| formula | space group | system | functional | remark | result |
|---|---|---|---|---|---|
| zinc-blende GaAs | F-43m | Ru on Ga's site, charge +1 | r²SCAN | such values missed their lab check; one k-point can split like atoms by about 0.3 eV | initial-state As 3d core-level shift (CLS) in binding energy vs. pristine bulk, mean over 4 atoms 2.4 Å from the defect centre 0.47 eV |
| CuAu-I ordered As2GaIn | P-4m2, tetragonal | Hf_Ga, In and Ga in alternate (001) planes (the real alloy is mostly random), charge +1 | r²SCAN | such values missed their lab check; one k-point can split like atoms by about 0.3 eV | initial-state As 3d core-level shift (CLS) in binding energy vs. pristine bulk, mean over 4 atoms 2.6 Å from the defect centre 0.05 eV |